At the a search for surface states (r2SCAN+rVV10) level, Ag$_{2}$CdGeSeTe$_{3}$ (space group Cm) (remark: may differ on a face or cut of like energy; a learned potential puts a cut that couldn't be used 0.07 J/m² lower; a narrow gap among heavy atoms, without spin-orbit coupling) shows a computed extension of empty surface states into the gap from the conduction band edge of 0.00 eV, a computed extent of occupied surface states into the band gap of 0.00 eV and a computed combined extension of occupied and unoccupied surface states into the gap of 0.00 eV. According to a search for surface states (r2SCAN+rVV10), BaCu$_{2}$S$_{2}$ (space group I4/mmm) (remark: may differ on a face or cut of like energy) has a computed extension of empty surface states into the gap from the conduction band edge of 0.00 eV, a computed extent of occupied surface states into the band gap of 0.39 eV and a computed combined extension of occupied and unoccupied surface states into the gap of 0.39 eV. At the a search for surface states (r2SCAN) level, HfW$_{2}$O$_{8}$ (hafnium tungstate) (space group C2/c) shows a computed extension of empty surface states into the gap from the conduction band edge of 0.03 eV, a computed extent of occupied surface states into the band gap of 0.63 eV and a computed combined extension of occupied and unoccupied surface states into the gap of 0.66 eV. At the a search for surface states (r2SCAN+rVV10) level, CuGa2AsTe2 (space group I-4m2, tetragonal) (remark: may differ on a face or cut of like energy; a narrow gap among heavy atoms, without spin-orbit coupling) shows a computed extension of empty surface states into the gap from the conduction band edge of 0.00 eV, a computed extent of occupied surface states into the band gap of 0.00 eV and a computed combined extension of occupied and unoccupied surface states into the gap of 0.00 eV. At the a search for surface states (r2SCAN) level, Cu2MgSiS4 (space group Pmn21) shows a computed extension of empty surface states into the gap from the conduction band edge of 0.00 eV, a computed extent of occupied surface states into the band gap of 0.00 eV and a computed combined extension of occupied and unoccupied surface states into the gap of 0.00 eV. According to a search for surface states (r2SCAN), BeSe$_{4}$Zn$_{3}$ (space group I-42m) (remark: may differ on a face or cut of like energy) has a computed extension of empty surface states into the gap from the conduction band edge of 0.00 eV, a computed extent of occupied surface states into the band gap of 0.01 eV and a computed combined extension of occupied and unoccupied surface states into the gap of 0.01 eV. At the a search for surface states (r2SCAN) level, Bi12GeO20 (space group I23) (remark: may differ on a face or cut of like energy) shows a computed extension of empty surface states into the gap from the conduction band edge of 0.01 eV, a computed extent of occupied surface states into the band gap of 0.13 eV and a computed combined extension of occupied and unoccupied surface states into the gap of 0.14 eV. At the a search for surface states (r2SCAN) level, Cu2InBTe4 (space group I-4, tetragonal) (remark: may differ on a face or cut of like energy) shows a computed extension of empty surface states into the gap from the conduction band edge of 0.26 eV, a computed extent of occupied surface states into the band gap of 0.00 eV and a computed combined extension of occupied and unoccupied surface states into the gap of 0.26 eV. According to a search for surface states (r2SCAN), In2GeTe (space group I-42d) (remark: may differ on a face or cut of like energy) has a computed extension of empty surface states into the gap from the conduction band edge of 0.00 eV, a computed extent of occupied surface states into the band gap of 0.00 eV and a computed combined extension of occupied and unoccupied surface states into the gap of 0.00 eV. According to a search for surface states (r2SCAN), AgCuGaInTe$_{4}$ (space group I-4) (remark: may differ on a face or cut of like energy; a narrow gap among heavy atoms, without spin-orbit coupling) has a computed extension of empty surface states into the gap from the conduction band edge of 0.00 eV, a computed extent of occupied surface states into the band gap of 0.00 eV and a computed combined extension of occupied and unoccupied surface states into the gap of 0.00 eV. According to a search for surface states (r2SCAN), double perovskite Ba2MgWO6 (space group Fm-3m) (remark: may differ on a face or cut of like energy) has a computed extension of empty surface states into the gap from the conduction band edge of 0.00 eV, a computed extent of occupied surface states into the band gap of 0.45 eV and a computed combined extension of occupied and unoccupied surface states into the gap of 0.45 eV. According to a search for surface states (r2SCAN), Al$_{2}$Cu$_{2}$Se$_{3}$Te (space group C2) (remark: may differ on a face or cut of like energy) has a computed extension of empty surface states into the gap from the conduction band edge of 0.00 eV, a computed extent of occupied surface states into the band gap of 0.00 eV and a computed combined extension of occupied and unoccupied surface states into the gap of 0.00 eV. According to a search for surface states (r2SCAN), Ga$_{2}$O$_{6}$Sr$_{3}$ (space group I4/mmm) has a computed extension of empty surface states into the gap from the conduction band edge of 0.00 eV, a computed extent of occupied surface states into the band gap of 0.00 eV and a computed combined extension of occupied and unoccupied surface states into the gap of 0.00 eV. At the a search for surface states (r2SCAN+rVV10) level, monoclinic silver antimony disulfide (space group C2/c) (remark: may differ on a face or cut of like energy) shows a computed extension of empty surface states into the gap from the conduction band edge of 0.00 eV, a computed extent of occupied surface states into the band gap of 0.00 eV and a computed combined extension of occupied and unoccupied surface states into the gap of 0.00 eV. According to a search for surface states (r2SCAN), MgAl2GeN4 (space group I-42m) (remark: may differ on a face or cut of like energy) has a computed extension of empty surface states into the gap from the conduction band edge of 0.72 eV, a computed extent of occupied surface states into the band gap of 0.65 eV and a computed combined extension of occupied and unoccupied surface states into the gap of 1.37 eV. According to a search for surface states (r2SCAN+rVV10), AgCu$_{3}$In$_{4}$Te$_{8}$ (space group P1) (remark: may differ on a face or cut of like energy; a narrow gap among heavy atoms, without spin-orbit coupling) has a computed extension of empty surface states into the gap from the conduction band edge of 0.00 eV, a computed extent of occupied surface states into the band gap of 0.00 eV and a computed combined extension of occupied and unoccupied surface states into the gap of 0.00 eV. At the a search for surface states (r2SCAN) level, Be$_{4}$CdTe$_{5}$ (space group I-4m2) (remark: may differ on a face or cut of like energy) shows a computed extension of empty surface states into the gap from the conduction band edge of 0.24 eV, a computed extent of occupied surface states into the band gap of 0.00 eV and a computed combined extension of occupied and unoccupied surface states into the gap of 0.24 eV. According to a search for surface states (r2SCAN+rVV10), sulvanite Cu$_{3}$NbTe$_{4}$ (space group P-43m) has a computed extension of empty surface states into the gap from the conduction band edge of 0.05 eV, a computed extent of occupied surface states into the band gap of 0.00 eV and a computed combined extension of occupied and unoccupied surface states into the gap of 0.05 eV. At the a search for surface states (r2SCAN) level, O$_{7}$Sb$_{3}$Ta (space group P2$_{1}$) shows a computed extension of empty surface states into the gap from the conduction band edge of 0.00 eV, a computed extent of occupied surface states into the band gap of 0.00 eV and a computed combined extension of occupied and unoccupied surface states into the gap of 0.00 eV. At the a search for surface states (r2SCAN) level, O$_{4}$S$_{3}$Y$_{4}$ (space group Amm2) shows a computed extension of empty surface states into the gap from the conduction band edge of 0.28 eV, a computed extent of occupied surface states into the band gap of 0.11 eV and a computed combined extension of occupied and unoccupied surface states into the gap of 0.39 eV. At the a search for surface states (r2SCAN) level, AsCa$_{2}$O$_{12}$W$_{2}$Y (space group I4$_{1}$/a) shows a computed extension of empty surface states into the gap from the conduction band edge of 0.01 eV, a computed extent of occupied surface states into the band gap of 0.00 eV and a computed combined extension of occupied and unoccupied surface states into the gap of 0.01 eV. According to a search for surface states (r2SCAN), Ag$_{2}$MgSe$_{4}$Si (space group I-42m) has a computed extension of empty surface states into the gap from the conduction band edge of 0.00 eV, a computed extent of occupied surface states into the band gap of 0.00 eV and a computed combined extension of occupied and unoccupied surface states into the gap of 0.00 eV. According to a search for surface states (r2SCAN), GaN$_{2}$Y (space group Pmc2$_{1}$) has a computed extension of empty surface states into the gap from the conduction band edge of 0.00 eV, a computed extent of occupied surface states into the band gap of 0.04 eV and a computed combined extension of occupied and unoccupied surface states into the gap of 0.04 eV. According to a search for surface states (r2SCAN), Mg$_{3}$N$_{4}$W (space group Pmn2$_{1}$) (remark: may differ on a face or cut of like energy) has a computed extension of empty surface states into the gap from the conduction band edge of 0.74 eV, a computed extent of occupied surface states into the band gap of 0.36 eV and a computed combined extension of occupied and unoccupied surface states into the gap of 1.10 eV. According to a search for surface states (r2SCAN), BaN$_{2}$Zr (space group P4/nmm) has a computed extension of empty surface states into the gap from the conduction band edge of 0.16 eV, a computed extent of occupied surface states into the band gap of 0.00 eV and a computed combined extension of occupied and unoccupied surface states into the gap of 0.16 eV. According to a search for surface states (r2SCAN), ScGaN2 (space group Pmc21) (remark: may differ on a face or cut of like energy) has a computed extension of empty surface states into the gap from the conduction band edge of 0.34 eV, a computed extent of occupied surface states into the band gap of 0.20 eV and a computed combined extension of occupied and unoccupied surface states into the gap of 0.54 eV. At the a search for surface states (r2SCAN) level, MgN$_{2}$Zr (space group I4$_{1}$/amd) (remark: may differ on a face or cut of like energy) shows a computed extension of empty surface states into the gap from the conduction band edge of 0.00 eV, a computed extent of occupied surface states into the band gap of 0.33 eV and a computed combined extension of occupied and unoccupied surface states into the gap of 0.33 eV. According to a search for surface states (r2SCAN), ullmannite-type IrSSb has a computed extension of empty surface states into the gap from the conduction band edge of 0.62 eV, a computed extent of occupied surface states into the band gap of 0.46 eV and a computed combined extension of occupied and unoccupied surface states into the gap of 1.08 eV. According to a search for surface states (r2SCAN), LiNbO3-type ZnSnO3 (space group R3c) has a computed extension of empty surface states into the gap from the conduction band edge of 0.02 eV, a computed extent of occupied surface states into the band gap of 0.57 eV and a computed combined extension of occupied and unoccupied surface states into the gap of 0.59 eV. According to a search for surface states (r2SCAN), Cd$_{2}$GeP$_{4}$Si (space group I-4) (remark: may differ on a face or cut of like energy) has a computed extension of empty surface states into the gap from the conduction band edge of 0.53 eV, a computed extent of occupied surface states into the band gap of 0.00 eV and a computed combined extension of occupied and unoccupied surface states into the gap of 0.53 eV. At the a search for surface states (r2SCAN+rVV10) level, Cd$_{2}$SSe (space group P3m1) (remark: may differ on a face or cut of like energy) shows a computed extension of empty surface states into the gap from the conduction band edge of 0.00 eV, a computed extent of occupied surface states into the band gap of 0.13 eV and a computed combined extension of occupied and unoccupied surface states into the gap of 0.13 eV. At the a search for surface states (r2SCAN) level, orthorhombic CZGeS shows a computed extension of empty surface states into the gap from the conduction band edge of 0.00 eV, a computed extent of occupied surface states into the band gap of 0.02 eV and a computed combined extension of occupied and unoccupied surface states into the gap of 0.02 eV.